Computed values

Crystal  Case  Functional  Remark  Result
Ruddlesden-Popper Sr5Zr4O13  stress-free, space group Cmc21, the ideal Ruddlesden-Popper cell's axes a ≤ b  r2SCAN+rVV10  not checked against measurements  mean polar displacement Δ_Zr along a 0.009 Å; mean polar displacement Δ_Zr along b 0.009 Å; avg. Zr polar shift ∥ c 0.000 Å; ionic polarization P_ion (nominal charges) 3.1 μC/cm2
perovskite SrZrO3 supercell of 8 formula units with 1 Sr vacancy and 1 O vacancy  cell relaxed to zero stress, most favorable configuration found, in space group Pm, pseudocubic coordinate system with a ≤ b ≤ c  r2SCAN+rVV10  not checked against measurements; includes local shifts around the defects  mean polar displacement Δ_Zr along a 0.019 Å; mean polar displacement Δ_Zr along b 0.038 Å; avg. Zr polar shift ∥ c 0.000 Å; ionic polarization P_ion (nominal charges) 6.5 μC/cm2
perovskite-phase SrZrO3 with 2 niobium substituted for zirconium and 1 strontium vacancy for every 8 formula units  most favorable arrangement found, cell and ions relaxed, space group P1, referred to pseudo-cubic axes a ≤ b ≤ c  LDA  not checked against measurements; includes local shifts around the defects  mean polar displacement Δ_Zr along a 0.003 Å; mean polar displacement Δ_Zr along b 0.011 Å; avg. Zr polar shift ∥ c 0.029 Å
perovskite-phase SrZrO3 with 2 lanthanum substituted for strontium and 1 strontium vacancy for every 8 formula units  cell relaxed to zero stress, most favorable configuration found, in space group Pm, pseudocubic coordinate system with a ≤ b ≤ c  LDA  not checked against measurements; includes local shifts around the defects  mean polar displacement Δ_Zr along a 0.013 Å; mean polar displacement Δ_Zr along b 0.000 Å; avg. Zr polar shift ∥ c 0.015 Å
Ba-site-substituted BaZrO3 in the perovskite structure (1 Cd per 8 f.u.)  no residual stress, S.G. Pm, a ≤ b ≤ c in the pseudocubic frame  LDA  not checked against measurements; includes local shifts around the defects  mean polar displacement Δ_Zr along a 0.000 Å; mean polar displacement Δ_Zr along b 0.045 Å; avg. Zr polar shift ∥ c 0.022 Å
perovskite SrZrO3 with 1 Al for Zr and 1 interstitial H in 8 formula units  lowest arrangement found, stress-free, space group P1, pseudocubic axes a ≤ b ≤ c  PBEsol  not checked against measurements; includes local shifts around the defects  mean polar displacement Δ_Zr along a 0.014 Å; mean polar displacement Δ_Zr along b 0.004 Å; avg. Zr polar shift ∥ c 0.005 Å